Simulation summary

dissociation of TeH(NCO)⁻ into Te(NCO)⁻ and H in the gas phase
functional: ωB97M-V//ωB97X-D3(BJ)
remark: not checked against measurements
dissociation energy at 0 K: 1.72 eV

gas-phase dissociation CuCp(NH3)⁻ → Cu(NH3)⁻ + Cp
functional: ωB97M-V//ωB97X-D3(BJ)
remark: not checked against measurements; more diffuse functions might bind the anion more
dissociation energy at 0 K: 3.04 eV

the gas-phase dissociation NiCl2(SMe2)⁺ → NiCl2 + Me2S⁺
functional: ωB97M-V//ωB97X-D3(BJ)
remark: not checked against measurements; a ground state's spin is unsure; spin-contaminated
dissociation energy at 0 K: 0.35 eV

anion dissociation (SiHClBr⁻ → SiHCl + Br⁻, gas phase)
functional: ωB97M-V//ωB97X-D3(BJ)
remark: not checked against measurements
dissociation energy at 0 K: 1.78 eV

the gas-phase dissociation BiI3⁻ → BiI2⁻ + I
functional: ωB97M-V//ωB97X-D3(BJ)
remark: not checked against measurements
dissociation energy at 0 K: 1.80 eV

the gas-phase dissociation Si(OMe)⁻ → Si + OCH3⁻
functional: ωB97M-V//ωB97X-D3(BJ)
remark: not checked against measurements
dissociation energy at 0 K: 3.44 eV

dissociation of CClBrI₂⁻ into CClBrI⁻ and I in the gas phase
functional: ωB97M-V//ωB97X-D3(BJ)
remark: not checked against measurements
dissociation energy at 0 K: 1.16 eV

dissociation of AsFCl⁻ into AsF⁻ and Cl in the gas phase
functional: ωB97M-V//ωB97X-D3(BJ)
remark: not checked against measurements
dissociation energy at 0 K: 3.77 eV

reaction SeOF₄⁺(g) → SeF₄(g) + O⁺(g)
functional: ωB97M-V//ωB97X-D3(BJ)
remark: not checked against measurements
dissociation energy at 0 K: 3.36 eV

the gas-phase dissociation TeO2Cl2⁺ → TeOCl2 + O⁺
functional: ωB97M-V//ωB97X-D3(BJ)
remark: not checked against measurements
dissociation energy at 0 K: 4.63 eV

dissociation of GaHFCl⁻ into GaFCl⁻ and H in the gas phase
functional: ωB97M-V//ωB97X-D3(BJ)
remark: not checked against measurements
dissociation energy at 0 K: 1.41 eV

gas-phase dissociation ZrCl(OMe)3⁻ → ZrCl(OMe)2 + OCH3⁻
functional: ωB97M-V//ωB97X-D3(BJ)
remark: not checked against measurements; the ion is at best metastable; a dipole-bound anion wouldn't show in this basis
dissociation energy at 0 K: 3.36 eV

the gas-phase dissociation ClOF⁺ → ClO + F⁺
functional: ωB97M-V//ωB97X-D3(BJ)
remark: not checked against measurements
dissociation energy at 0 K: 8.32 eV

gas-phase dissociation GaMe2Cl⁺ → GaMe2 + Cl⁺
functional: ωB97M-V//ωB97X-D3(BJ)
remark: not checked against measurements
dissociation energy at 0 K: 8.30 eV

gas-phase dissociation ZrF4(OMe2)⁻ → ZrF3(OMe2) + F⁻
functional: ωB97M-V//ωB97X-D3(BJ)
remark: not checked against measurements; the ion is at best metastable; a dipole-bound anion wouldn't show in this basis
dissociation energy at 0 K: 3.36 eV

reaction AlH₂(OSiH₃)⁺(g) → AlH(OSiH₃)(g) + H⁺(g)
functional: ωB97M-V//ωB97X-D3(BJ)
remark: not checked against measurements
dissociation energy at 0 K: 6.77 eV

the gas-phase dissociation OsOF⁻ → OsF⁻ + O
functional: ωB97M-V//ωB97X-D3(BJ)
remark: not checked against measurements
dissociation energy at 0 K: 6.90 eV

the gas-phase dissociation PtOF2⁻ → PtOF + F⁻
functional: ωB97M-V//ωB97X-D3(BJ)
remark: not checked against measurements; a ground state's spin is unsure
dissociation energy at 0 K: 3.07 eV

the gas-phase dissociation InCl3(thf)⁻ (in loosely held pieces) → InCl2(thf) + Cl⁻, thf: tetrahydrofuran
functional: ωB97M-V//ωB97X-D3(BJ)
remark: not checked against measurements
dissociation energy at 0 K: 1.96 eV

HfFCl₂⁺ + F dissociation pathway of isolated HfF₂Cl₂⁺
functional: ωB97M-V//ωB97X-D3(BJ)
remark: not checked against measurements
dissociation energy at 0 K: 3.17 eV

anion dissociation (MgCl(OH)⁻ → Mg(OH) + Cl⁻, gas phase)
functional: ωB97M-V//ωB97X-D3(BJ)
remark: not checked against measurements
dissociation energy at 0 K: 1.85 eV

the gas-phase dissociation HCl⁻ (in loosely held pieces) → Cl + H⁻
functional: ωB97M-V//ωB97X-D3(BJ)
remark: not checked against measurements; the ion is at best metastable
dissociation energy at 0 K: 3.01 eV

dissociation of SiF₂ClBr⁻ into SiFClBr⁻ and F in the gas phase
functional: ωB97M-V//ωB97X-D3(BJ)
remark: not checked against measurements
dissociation energy at 0 K: 4.38 eV

dissociation of BFI₂⁻ into BI₂⁻ and F in the gas phase
functional: ωB97M-V//ωB97X-D3(BJ)
remark: not checked against measurements
dissociation energy at 0 K: 5.85 eV